{"formula": "Tl3BO3", "sg": "P63/m", "case": "Zn incorporated on the B sublattice, 1/4 substitution", "xc": "r2SCAN meta-GGA", "lattice constant a [Å]": 9.465, "lattice constant c [Å]": 3.731, "mean distance from the doped site to its 3 nearest neighbours [Å]": 1.876, "change in volume per atom [%]": 3.129}
{"formula": "D019 WIr3", "case": "antimony-for-tungsten substitution (Sb_W), 16.7% Sb substitution", "xc": "r2SCAN meta-GGA", "density of states within about 0.4 eV of the Fermi level [states/eV per atom]": 0.521}
{"formula": "Lu2SiO5", "sg": "P2_1/c", "case": "niobium-for-lutetium substitution (Nb_Lu) (site 2 of 2), 1-in-8 replacement", "xc": "r2SCAN meta-GGA", "net spin moment of the cell [μB]": 2}
{"formula": "BaSr2V2O8", "sg": "R3m", "xc": "DFT (PBEsol)", "hole mass (harmonic mean over directions) [m_e]": 2.228}
{"formula": "InSb2Se", "sg": "R3m", "xc": "OFR2", "remark": "doubtful: it includes the strain energy of another functional's geometry", "energy of formation [eV per atom]": -0.2}
{"formula": "LaCoN3", "sg": "P-1", "case": "(100) surface, 16.2 Å film", "xc": "HSE06 hybrid DFT", "surface energy [J/m²]": 0.6}
{"formula": "FePt5Zn4", "sg": "P4/mmm", "xc": "MACE-MPA-0 (machine-learned potential)", "elastic constant C44 [GPa]": 81.48, "Poisson's ratio (Hill average)": 0.329, "longitudinal speed of sound in a polycrystal [km/s]": 4.307, "transverse speed of sound in a polycrystal [km/s]": 2.173, "elastic Debye temperature [K]": 297.8}
{"formula": "Au5GaSn4", "sg": "P1", "case": "neutral gold vacancy (V_Au) (site 4 of 5), 30-atom supercell, elemental reference states", "xc": "DFT (PBEsol)", "defect formation energy [eV]": 0.6}